Computed values

[r²SCAN+rVV10 shifted to the HSE06 gap] MnSb4Se7 (space group C2/m): principal index of refraction at λ = 589 nm with vibration direction 27° from c = 4.18, nb(589 nm) = 4.92, refractive index at 589 nm for light polarized at 42° to a = 4.77
[HSE06] Ba8Cl4P3Rh (space group R-3m): calculated band gap with SOC = 1.84 eV
[r2SCAN] Al9ErFe4Si6 (space group P42/nmc): worst-axis resistivity scaling figure of merit ρ0 × λ = 465 ×10⁻¹⁶ Ω m²
[r2SCAN] MgAu6Ga (space group P4/mmm): Re εr at 633 nm wavelength = -8.9, dielectric loss factor ε″ at 633 nm wavelength = 10
[r2SCAN] Al3PdSc2 (space group R-3m): average volume per atom = 17 Å³/atom
[r2SCAN] Al5Pd3Sr2 (space group Ibam): Im ε_inter at ħω = 3 eV = 6.8, Im ε_inter at ħω = 5 eV = 6.0
[r²SCAN+rVV10] InLaS2 (space group R3m): La 5d orbital occupancy per atom = 1.8, La 4f orbital occupancy per atom = 0.2, La 4f-band center vs. VBM (occupied states) = -1.86 eV, In 5s orbital occupancy per atom = 1.8, In 5s-band center vs. VBM (occupied states) = -3.09 eV, In 5p orbital occupancy per atom = 0.9
[r2SCAN] RhV4S8 (space group P-1): net magnetization = 0.0 μB/atom